First-principles data

Formula  Symmetry  Case  Functional  Remark  Result
Ga1 O6 P1 S1  #149  -  DFT (r2SCAN)  -  volume 9.5 Å³/atom
Ir1 Ni1 Zn1 Zr1  #216  with the lattice vectors of MgZrIrNi  DFT (r2SCAN)  -  mean distance to the nearest neighbour 2.736 Å; mean distance from the Zn site to its 8 nearest neighbours 2.736 Å
Cl2 Li1 O4 Sb3  #38  -  DFT (r2SCAN)  -  static permittivity 38.6
ScLiO2  P63/mmc  -  DD-r²SCANH  -  calculated smallest direct gap 6.606 eV
Ga1 Ta1  #63  -  hybrid DFT (HSE06)  without LO-TO splitting  top optical phonon 304 cm-1
Ga1 Mg1 Y1 Zn1  #216  with the lattice vectors of MgYAuGa  hybrid DFT (HSE06)  -  density of states within about 0.2 eV of the Fermi level 0.209 states/eV per atom; mean Fermi velocity 6.615 10⁵ m/s
Ge5Si  P3m1  -  hybrid DFT (HSE06)  -  calculated smallest direct gap 1.145 eV
zinc-blende SiGe  F-43m  +0.75% uniaxial strain along [110]  Tersoff (force field)  -  energy relative to the unstrained cell 0.544 meV/atom; uniaxial stress, positive in tension 1.095 GPa
Si₂N₂O (disilicon dinitride oxide)  #36  -  r²SCAN0  -  calculated band gap 7.64 eV
As1 In3 S4 Zn1  #1  -  PET-OMAD-S (machine-learned potential)  -  bulk modulus 28 GPa
SrMgPtGe2  I-4m2  +0.75% biaxial strain in the (001) plane  DFT (LDA)  -  density of states within about 0.2 eV of the Fermi level 0.357 states/eV per atom
Be2 S1 Se4 Zn3  #160  at 2 GPa  DFT (r2SCAN)  -  lattice constant a 3.791 Å; lattice constant c 46.70 Å; density 4.817 g/cm³; mean distance to the nearest neighbour 2.281 Å; shortest distance from Be to its first shell of neighbours 2.204 Å; longest distance from Be to its first shell of neighbours 2.293 Å
B2 Hf1 Ru2  #139  -  optB88-vdW  -  lowest optical phonon at the zone centre (negative if imaginary) 117.1 cm⁻¹
ZnGeO₃ (zinc metagermanate)  #51  -  r²SCAN0  -  calculated band gap 3.97 eV
La2 Mn1 Sn1  #160  -  DFT-PBEsol  not the ground state  net moment 0.66 μB/atom
L12 AuAg₃  #221  -  EAM (force field)  -  volume 16.8 Å³/atom
Mg3CdHg2Se2Te4  P1  -  DFT-PBEsol  doubtful: it relaxed to a cell whose proportions differ from the given one's by over 8%  hole mass (harmonic mean over directions) 0.228 m_e; shear modulus (Hill average) 13.32 GPa; Young's modulus (Hill average) 36.09 GPa; highest zone-centre vibration of the computed cell 276.3 cm⁻¹; energy of mixing from Cd2HgSeTe2 and Mg2HgSeTe2 in the Cm structure -3.402 meV/atom; Poisson's ratio (Hill average) 0.355
Cd1 Mg6 O7  #166  -  PET-MAD-S 1.6 (machine-learned potential)  without LO-TO splitting  top optical phonon 676 cm-1
double perovskite tricalcium tungstate  -  [100], [010] shear strain component = +1.5%  DFT (r2SCAN)  -  mean distance to the nearest neighbour 2.037 Å; shortest distance from Ca to its first shell of neighbours 2.251 Å; longest distance from Ca to its first shell of neighbours 2.764 Å
Hf1 Hg1 S2  #156  -  DFT-PBEsol  -  lowest optical phonon at the zone centre (negative if imaginary) 13.70 cm⁻¹
Ga2PbBr6  R3  -  DFT-PBEsol  -  hole mass (harmonic mean over directions) 1.110 m_e
Cd2 Hg2 S1 Te3  #156  -  DFT-PBEsol  -  bulk modulus 44 GPa
Pt1 V4  #166  -  hybrid DFT (HSE06)  -  density of states within about 0.2 eV of the Fermi level 0.569 states/eV per atom
B2 Nb1 Ti2  #127  -  PET-MAD-S 1.6 (machine-learned potential)  -  shear modulus (Hill average) 90.58 GPa; Young's modulus (Hill average) 231.9 GPa; elastic constant C11 283.8 GPa; elastic constant C12 117.2 GPa; elastic constant C13 127.2 GPa; elastic constant C33 272.2 GPa